{"compound": "clean InP(001)-2×4 mixed-dimer model", "system": "reaction SbH3(g) → SbH2* + H* (dissociative adsorption; SbH2 goes to the In atom and H to the P atom) at the two atoms of one dimer (bare In and bare P), simulation cell of area 2.77 nm²", "method": "r2SCAN+rVV10", "saddle-point distance R(Sb···In) of the bond formed in the reaction [angstrom]": 3.28, "saddle-point distance R(H···P) of the bond formed in the reaction [angstrom]": 1.62, "saddle-point distance R(Sb···H) of the bond broken in the reaction [angstrom]": 2.19, "lower limit on ν_i of the TS imaginary mode [cm⁻¹]": 535}